1. BaYbInF7 (P2/c): DFT-r2SCAN volume per atom 14.7 A^3/atom
2. Ti2Zn3Si (C2/c): DFT-r2SCAN volume per atom 14.5 A^3/atom
3. Sc2Sn3N4 (R3m): r2SCAN+rVV10 volume per atom 14.8 A^3/atom
4. Cs3FeI4BrF (Pc): r2SCAN+U volume per atom 43.1 A^3/atom
5. LaScCo2C2 (P21): DFT-PBEsol volume per atom 13.1 A^3/atom
6. PdSiTeO6 (P312): DFT-r2SCAN volume per atom 10.9 A^3/atom
7. GeWTe3 (P312): r2SCAN+rVV10 volume per atom 27.1 A^3/atom
8. AuCAs (P2/m): r2SCAN+rVV10 volume per atom 16.4 A^3/atom